Simulation summary

Ba2Mg2CuP3 in P6_3/mmc
functional: r2SCAN shifted to the HSE06 gap
refractive index at 589 nm (across c): 3.81
refractive index at 589 nm (along c): 3.38

ScOsO4 in P2_1/c
functional: r2SCAN shifted to the HSE06 gap
refractive index at 589 nm (nearly perpendicular to the bc plane): 2.87
refractive index at 589 nm (along b): 3.61
refractive index at 589 nm (at 6° from c): 3.91